transition-state theory on r²SCAN+rVV10 run on bare Ru(0001), reaction [C4H9S]* + HfCl4 → Cl* + [C4H9S]HfCl3 at a full inhibitor layer of butanethiol (bound by BuSH → C4H9S* + ½ H2; 5.7 per nm²), less one molecule per cell,, 1.57 nm² cell, gas at 10 Pa (remark: not checked against measurements; from a constrained structure, not a true saddle; the top may be a constrained point on the way into the layer; with estimated vibrations) finished: log10 of the prefactor of the reaction from the adsorbed state in s⁻¹ at 250 °C = 13.0, common logarithm of the forward reaction rate coefficient (per second, from the adsorbed state) at 250 °C = 0.8
transition-state theory on r²SCAN+rVV10 run on SiOCH model surface of methylated a-SiO2 (2.8 Si-CH3/nm², 1.4 OH/nm²), reaction [C4H10O3P]* + Ru(PhEt)(Et-chd) → [C4H10O3P]Ru(PhEt)* + Et-chd (Ru(PhEt)(Et-chd) = (1-ethyl-1,4-cyclohexadiene)(ethylbenzene)ruthenium) at a full inhibitor layer of butylphosphonic acid (bound by BuPO3H2 + OH* → PC4H10O3* + H2O; 0.7 per nm²), 1.45 nm² slab cell, gas phase at 10 Pa (remark: not checked against measurements; from a constrained structure, not a true saddle; one patch of a glass that a learned potential made; the constraint may raise the top; the products lie above the transition state; the slab may have a lower form; with estimated vibrations) finished: log10 of the prefactor of the reaction from the adsorbed state in s⁻¹ at 250 °C = 12.6, common logarithm of the forward reaction rate coefficient (per second, from the adsorbed state) at 250 °C = -15.4
transition-state theory on r²SCAN+rVV10 run on bare W(110), reaction [C5H14NSi]* + Hf(OiPr)4 → OiPr* + [C5H14NSi]Hf(OiPr)3* (Hf(OiPr)4 = tetraisopropoxohafnium) at a full inhibitor layer of (dimethylamino)trimethylsilane (bound by SiMe3(NMe2) → SiC5H14N* + ½ H2; 2.0 per nm²), 1.48 nm² cell, gas at 10 Pa (remark: not checked against measurements; with estimated vibrations) finished: log10 of the prefactor of the reaction from the adsorbed state in s⁻¹ at 250 °C = 10.3, common logarithm of the forward reaction rate coefficient (per second, from the adsorbed state) at 250 °C = -11.4